Computed values

Task: estimate the EAM (force field) result for WMo4Al [#2].
Answer: bulk modulus K 212 GPa